Calculated properties

| crystal | space group | functional | result |
|---|---|---|---|
| monoclinic LiAc₂WO₆ | No. 14 | r2SCAN+U | avg. Bader vol. (Li) 3.0 Å³; avg. Bader vol. (Ac) 20.4 Å³; avg. Bader vol. (W) 9.2 Å³; avg. Bader vol. (O) 13.2 Å³ |
| tetragonal ScSnTe | No. 129 | r2SCAN+rVV10 | avg. Bader vol. (Sc) 12.3 Å³; avg. Bader vol. (Sn) 27.5 Å³; avg. Bader vol. (Te) 34.9 Å³ |
| orthorhombic La₄Cu₃Zn | No. 25 | DFT-r2SCAN | avg. Bader vol. (La) 27.0 Å³; avg. Bader vol. (Cu) 23.0 Å³; avg. Bader vol. (Zn) 24.6 Å³ |
| orthorhombic Zr₂PdPt | No. 38 | DFT-r2SCAN | avg. Bader vol. (Zr) 14.0 Å³; avg. Bader vol. (Pd) 22.9 Å³; avg. Bader vol. (Pt) 25.5 Å³ |
| Hg11Ga4P4Cl16 | C2/m | r2SCAN+rVV10 | avg. Bader vol. (Hg) 29.5 Å³; avg. Bader vol. (Ga) 10.8 Å³; avg. Bader vol. (P) 21.1 Å³; avg. Bader vol. (Cl) 32.9 Å³ |
| neptunite (KNa₂LiFe₂Ti₂Si₈O₂₄) | - | r2SCAN+U | avg. Bader vol. (K) 19.5 Å³; avg. Bader vol. (Na) 8.8 Å³; avg. Bader vol. (Li) 2.8 Å³; avg. Bader vol. (Fe) 9.5 Å³; avg. Bader vol. (Ti) 7.0 Å³; avg. Bader vol. (Si) 2.8 Å³ |
| trigonal BaHgSbH | No. 156 | r2SCAN+rVV10 | avg. Bader vol. (Ba) 27.7 Å³; avg. Bader vol. (Hg) 27.2 Å³; avg. Bader vol. (Sb) 37.5 Å³; avg. Bader vol. (H) 9.3 Å³ |
| hexagonal VAlB₄ | No. 191 | DFT-r2SCAN | avg. Bader vol. (V) 8.5 Å³; avg. Bader vol. (Al) 4.0 Å³; avg. Bader vol. (B) 9.1 Å³ |
| rhombohedral RaF₄ | No. 166 | DFT-r2SCAN | avg. Bader vol. (Ra) 25.6 Å³; avg. Bader vol. (F) 12.4 Å³ |
| orthorhombic La₂Rh₂Al | No. 71 | DFT-r2SCAN | avg. Bader vol. (La) 22.4 Å³; avg. Bader vol. (Rh) 26.3 Å³; avg. Bader vol. (Al) 14.0 Å³ |
| CaZnOS | Pca21 | DFT-r2SCAN | avg. Bader vol. (Ca) 13.0 Å³; avg. Bader vol. (Zn) 11.6 Å³; avg. Bader vol. (O) 14.7 Å³; avg. Bader vol. (S) 31.4 Å³ |
| orthorhombic Sr₂U(SeH)Se₄ | No. 36 | r2SCAN+rVV10 | avg. Bader vol. (Sr) 19.3 Å³; avg. Bader vol. (U) 19.9 Å³; avg. Bader vol. (H) 6.2 Å³; avg. Bader vol. (Se) 33.8 Å³ |
| Ca2ZnSb | Amm2 | r2SCAN+rVV10 | avg. Bader vol. (Ca) 15.8 Å³; avg. Bader vol. (Zn) 33.9 Å³; avg. Bader vol. (Sb) 44.4 Å³ |
| monoclinic KSnS₄ | No. 14 | r2SCAN+rVV10 | avg. Bader vol. (K) 22.2 Å³; avg. Bader vol. (Sn) 16.1 Å³; avg. Bader vol. (S) 29.7 Å³ |
| trigonal LiHgRhF₆ | No. 163 | DFT-r2SCAN | avg. Bader vol. (Li) 2.9 Å³; avg. Bader vol. (Hg) 18.3 Å³; avg. Bader vol. (Rh) 11.9 Å³; avg. Bader vol. (F) 13.7 Å³ |
| orthorhombic Sm₂Ni₃Si₅ | No. 72 | DFT-r2SCAN | avg. Bader vol. (Sm) 16.9 Å³; avg. Bader vol. (Ni) 14.2 Å³; avg. Bader vol. (Si) 15.3 Å³ |
| monoclinic K₄Fe₂O₅ | No. 14 | r2SCAN+U | avg. Bader vol. (K) 19.4 Å³; avg. Bader vol. (Fe) 10.1 Å³; avg. Bader vol. (O) 17.2 Å³ |
| orthorhombic cesium tetrafluoroborate (CsBF₄) | No. 62 | DFT-r2SCAN | avg. Bader vol. (Cs) 35.5 Å³; avg. Bader vol. (B) 1.0 Å³; avg. Bader vol. (F) 16.6 Å³ |
| hexagonal Y₃AgAl₃Sn₂ | No. 189 | DFT-r2SCAN | avg. Bader vol. (Y) 17.0 Å³; avg. Bader vol. (Ag) 27.4 Å³; avg. Bader vol. (Al) 17.8 Å³; avg. Bader vol. (Sn) 35.5 Å³ |
| monoclinic NiCuSn₂ | No. 11 | DFT-r2SCAN | avg. Bader vol. (Ni) 14.1 Å³; avg. Bader vol. (Cu) 13.8 Å³; avg. Bader vol. (Sn) 20.1 Å³ |
| triclinic TlPuSn₂Br₈ | No. 2 | r2SCAN+U | avg. Bader vol. (Tl) 33.5 Å³; avg. Bader vol. (Pu) 21.9 Å³; avg. Bader vol. (Sn) 26.5 Å³; avg. Bader vol. (Br) 40.9 Å³ |
| rhombohedral Na₄Rh₃IrSe₈ | No. 166 | DFT-r2SCAN | avg. Bader vol. (Na) 9.6 Å³; avg. Bader vol. (Rh) 15.9 Å³; avg. Bader vol. (Ir) 17.9 Å³; avg. Bader vol. (Se) 27.8 Å³ |
| tetragonal Ca₂Pt₃ZnGe₄ | No. 115 | DFT-r2SCAN | avg. Bader vol. (Ca) 13.7 Å³; avg. Bader vol. (Pt) 25.1 Å³; avg. Bader vol. (Zn) 15.2 Å³; avg. Bader vol. (Ge) 17.6 Å³ |
| tetragonal SrFeRhSi₂ | No. 119 | DFT-r2SCAN | avg. Bader vol. (Sr) 17.2 Å³; avg. Bader vol. (Fe) 14.1 Å³; avg. Bader vol. (Rh) 20.9 Å³; avg. Bader vol. (Si) 18.0 Å³ |
| tetragonal ScZrZn₂ | No. 123 | DFT-r2SCAN | avg. Bader vol. (Sc) 12.0 Å³; avg. Bader vol. (Zr) 17.4 Å³; avg. Bader vol. (Zn) 22.1 Å³ |
| orthorhombic Y₅NiBi₂ | No. 62 | r2SCAN+rVV10 | avg. Bader vol. (Y) 19.7 Å³; avg. Bader vol. (Ni) 34.4 Å³; avg. Bader vol. (Bi) 43.0 Å³ |
| tetragonal Y₃Pt₁₂Zn | No. 123 | DFT-r2SCAN | avg. Bader vol. (Y) 12.1 Å³; avg. Bader vol. (Pt) 18.3 Å³; avg. Bader vol. (Zn) 10.0 Å³ |
| Ta5Nb2V | Pbam | DFT-r2SCAN | avg. Bader vol. (Ta) 18.6 Å³; avg. Bader vol. (Nb) 17.2 Å³; avg. Bader vol. (V) 13.7 Å³ |
| tetragonal Sr₂Pt₃AuGe₄ | No. 115 | DFT-r2SCAN | avg. Bader vol. (Sr) 17.8 Å³; avg. Bader vol. (Pt) 24.7 Å³; avg. Bader vol. (Au) 23.1 Å³; avg. Bader vol. (Ge) 17.0 Å³ |
| hexagonal Hf₃Zr₃MnBi₂ | No. 189 | DFT-r2SCAN | avg. Bader vol. (Hf) 19.1 Å³; avg. Bader vol. (Zr) 18.4 Å³; avg. Bader vol. (Mn) 22.6 Å³; avg. Bader vol. (Bi) 32.4 Å³ |
| monoclinic Au₇Sn₂Ge₂ | No. 12 | DFT-r2SCAN | avg. Bader vol. (Au) 21.6 Å³; avg. Bader vol. (Sn) 20.8 Å³; avg. Bader vol. (Ge) 16.7 Å³ |
| orthorhombic Zr₃Ir₂Si₃ | No. 63 | DFT-r2SCAN | avg. Bader vol. (Zr) 14.4 Å³; avg. Bader vol. (Ir) 22.1 Å³; avg. Bader vol. (Si) 15.2 Å³ |